First-principles data

dissociation of adsorbed SiCl₂ into adsorbed SiCl and adsorbed Cl on the Si-terminated (110) surface of Mo₃Si precovered with 4.4 Cl per nm², in-plane cell area 1.35 nm² by RPBE//rev-vdW-DF2 (remark: any barrier to entering the layer is left out) => energy of the transition state relative to the gas-phase reactant -1.06 eV